First-principles data

We ran MACE-MPA-0 (machine-learned potential) on IrNiSc2 (space group #225) and found that its energy of formation is -0.8 eV/atom.

We ran PBEsol on CdPbZr6 (space group #123) (1 + 1 superlattice) and found that its energy of formation is -0.2 eV/atom.

When BiO4Ta (space group #13) is calculated with PBEsol, the energy of formation is -2.3 eV/atom.

When CoInSn (space group #125) (2 + 2 superlattice) is calculated with HSE06, the energy of formation is 0.2 eV/atom.